DFT results

ordered Ta₁.₅Nb₀.₅O₅ [No. 6], +1.5% axial strain in the [001] direction | DFT (PBE) | lattice parameter a 6.829 Å | unit-cell edge length b 3.881 Å | c-axis length 7.851 Å | mass per unit volume 6.641 g/cm^3 | mean distance to the closest neighbouring atom 1.941 Å | shortest O nearest-neighbour distance 1.869 Å
tetragonal tungsten silicide | DFT (PBEsol) | lattice parameter a 3.202 Å | c-axis length 7.814 Å | mass per unit volume 9.953 g/cm^3 | mean distance to the closest neighbouring atom 2.594 Å [experiment: a = 3.212, c = 7.88 Å (tetragonal), density = 9.75 g/cm³ (MoSi2 type (C11b), X-ray density)]
AlInO₃ [No. 194], under an applied pressure of 3 GPa | DFT (PBEsol) | lattice parameter a 3.240 Å | c-axis length 11.85 Å | mass per unit volume 5.853 g/cm^3 | mean distance to the closest neighbouring atom 1.931 Å | shortest O nearest-neighbour distance 1.870 Å | longest O bond length in the first coordination shell 1.874 Å
Zn₂MgS₂Se [No. 44] | DFT (PBEsol) | lattice parameter a 3.900 Å | unit-cell edge length b 11.84 Å | c-axis length 5.542 Å | mass per unit volume 3.870 g/cm^3 | mean distance to the closest neighbouring atom 2.362 Å
AlGe₂TaO₆ [No. 225], under an applied pressure of 7.5 GPa | DFT (PBEsol) | lattice parameter a 7.565 Å | mass per unit volume 6.892 g/cm^3 | mean distance to the closest neighbouring atom 2.016 Å | shortest Al nearest-neighbour distance 1.838 Å | longest Al bond length in the first coordination shell 1.838 Å | volume strain ε_V -3.448 %
ordered SnS₁.₅Se₀.₅ [No. 6], (100) plane strained biaxially by +3% | PBE+D3(BJ) | lattice parameter a 5.661 Å | unit-cell edge length b 3.820 Å | c-axis length 6.608 Å | mass per unit volume 4.794 g/cm^3 | mean distance to the closest neighbouring atom 2.633 Å | shortest Se nearest-neighbour distance 2.721 Å
Ni₂CsF₇ [No. 65] | PBE+U | lattice parameter a 6.376 Å | unit-cell edge length b 12.88 Å | c-axis length 3.833 Å
HfZrS4, sheet | DFT (PBE) | lattice parameter a 3.668 Å | unit-cell edge length b 6.350 Å | mean distance to the closest neighbouring atom 2.558 Å | distance between the outermost atomic planes 2.898 Å | shortest Zr nearest-neighbour distance 2.572 Å | longest Zr bond length in the first coordination shell 2.576 Å
manganese monotelluride [No. 194], under an applied pressure of 2 GPa | DFT (PBEsol) | lattice parameter a 3.925 Å | c-axis length 6.131 Å | mass per unit volume 7.410 g/cm^3 | mean distance to the closest neighbouring atom 2.736 Å | shortest Mn nearest-neighbour distance 2.736 Å | longest Mn bond length in the first coordination shell 3.066 Å [experiment: MnTe (NiAs type, P63/mmc) at ambient pressure: a = 4.132, c = 6.712 Å; MnTe (α, NiAs type, P63/mmc) at ambient pressure: density = 6.14 g/cm³ (from older lattice constants, X-ray lattice constants)]
LiFePb4 [I4/mcm] | DFT (PBE) | lattice parameter a 6.883 Å | c-axis length 12.49 Å
HgSr₂B₂O₆ [No. 166] | r2SCAN meta-GGA | lattice parameter a 5.266 Å | c-axis length 18.07 Å | mass per unit volume 5.663 g/cm^3 | mean distance to the closest neighbouring atom 1.709 Å | shortest B nearest-neighbour distance 1.383 Å | longest B bond length in the first coordination shell 1.383 Å
ordered Sn₀.₂₅Ge₀.₇₅O₂ [No. 3], -2% axial strain in the [001] direction | DFT (PBEsol) | lattice parameter a 4.477 Å | unit-cell edge length b 5.473 Å | c-axis length 4.813 Å | mass per unit volume 6.543 g/cm^3 | mean distance to the closest neighbouring atom 1.877 Å | shortest O nearest-neighbour distance 1.842 Å
Al₈CuPtIr₂ [No. 21], -1.2% axial strain in the [001] direction | DFT (PBEsol) | lattice parameter a 5.250 Å | unit-cell edge length b 8.492 Å | c-axis length 8.340 Å | mass per unit volume 7.672 g/cm^3 | mean distance to the closest neighbouring atom 2.570 Å | shortest Pt nearest-neighbour distance 2.581 Å
NbTaC [No. 10], (001) plane strained biaxially by -0.5% | DFT (PBEsol) | lattice parameter a 4.908 Å | unit-cell edge length b 3.087 Å | c-axis length 5.392 Å | mass per unit volume 11.62 g/cm^3 | mean distance to the closest neighbouring atom 2.173 Å | shortest C nearest-neighbour distance 2.173 Å
Ba2NbSnO6 [P4/mmm], +0.8% biaxial strain in the (110) plane | DFT (PBE) | lattice parameter a 4.200 Å | c-axis length 8.512 Å | mass per unit volume 6.440 g/cm^3 | mean distance to the closest neighbouring atom 2.231 Å | shortest Ba nearest-neighbour distance 2.956 Å | longest Ba bond length in the first coordination shell 2.996 Å
HfZr3Se8 [C2/m] | DFT (PBE) | lattice parameter a 15.77 Å | unit-cell edge length b 5.007 Å | c-axis length 6.801 Å | mass per unit volume 6.710 g/cm^3 | mean distance to the closest neighbouring atom 2.691 Å | β (conventional cell) 92.11 degrees